Simulation summary

ωB97M-V/SMD//B3LYP-D4 run on Ge–H bond-breaking reaction between the OH⁻ anion and the Ge model cluster Ge(GeH3)2F-H with water as solvent, 3 extra explicit H2O, [etchant] = 1 M, associative pathway (remark: this method missed its lab check; rough, as its top isn't a saddle; ωB97M-V's barriers for Ge and SiGe are far above those from measured etch rates) finished: Gibbs free energy of activation ΔG‡ at 25 °C for the greatest climb from the reactants or any previously reached minimum = 98.2 kJ mol⁻¹, log10 of the pseudo-first-order Eyring rate constant per bond in s⁻¹ at 25 °C and 1 mol/L etchant = -4.4, log10 of the bimolecular Eyring rate constant per bond (L mol⁻¹ s⁻¹, 25 °C, dilute limit) = -3.6
transition-state theory on ωB97M(2)//PBE0-D3(BJ) run on the gas-phase reaction TiCp2Me2 + NH3 → TiCpMe2(NH2) + CpH (remark: not checked against measurements; the barrier from the reactants' complex may be much higher) finished: base-10 logarithm of the per-molecule reaction rate in s⁻¹ at 200 °C and p(co-reactant) = 100 Pa = -15.0, base-10 logarithm of the per-molecule reaction rate in s⁻¹ at 300 °C and p(co-reactant) = 100 Pa = -11.8, base-10 logarithm of the per-molecule reaction rate in s⁻¹ at 400 °C and p(co-reactant) = 100 Pa = -9.6